Calculated properties

With GGA-PBEsol, we obtain for orthorhombic PdMnF4 in No. 65 (spins alternating (110) planes) a N(E) within ~0.4 eV of EF of 0.687 states/eV per atom, a largest local magnetic moment (spin contribution) of 3.308 μ_B and an energy referenced to the solution from a ferromagnetic initial guess of 315.9 meV per Mn atom.